First-principles data

epsilon-NbN [P63/mmc], at 3 GPa
functional: PBEsol+SOC
density of electronic states g(E) within roughly 0.2 eV on either side of the Fermi level: 0.562 states/eV per atom

Pt$_6$GaSn [Fm$\bar{3}$m]
functional: OFR2
density of electronic states g(E) within roughly 0.2 eV on either side of the Fermi level: 0.499 states/eV per atom

VTiNbS$_6$ [Cm], uniaxial [010] strain of -1.5%
functional: rev-vdW-DF2
density of electronic states g(E) within roughly 0.2 eV on either side of the Fermi level: 0.565 states/eV per atom
DOS spin polarization near E$_F$: 6.05 %
largest local spin magnetic moment μ$_{spin}$: 0.895 μ_B
E(ε) − E(0): 2.083 meV per atom
uniaxial stress (tension positive): -2.289 GPa

TiWCSi [R3m], +2.4% (0001) biaxial strain, out-of-plane dimension fixed
functional: MGGAC
density of electronic states g(E) within roughly 0.2 eV on either side of the Fermi level: 0.625 states/eV per atom
average Fermi velocity: 3.677 10⁵ m/s